Q: What does DFT-LDA give for monoclinic Al3 In4 N8 Sc1 in Pm (on the lattice of ScGa4Al3N8)?
A: The electron effective mass is 0.27 electron masses.

Q: What does PW91 give for an isolated sheet of Hf1 Se6 V1 Zr1 (+0.5% biaxial strain in its plane)?
A: The magnetic moment is 0.21 μB per atom.

In the lab, LaS (Fm-3m) at ambient pressure shows a band gap of 0 eV (a metal, no gap).
Q: What does DFT (PBE) give for rock-salt lanthanum monosulfide (at 4.5 GPa)?
A: The theoretical band gap is 0.00 eV.

Task: estimate the r2SCAN meta-GGA result for L10 TiGa (+2.4% uniaxial strain along [001]).
Answer: volume 15.6 Å³ per atom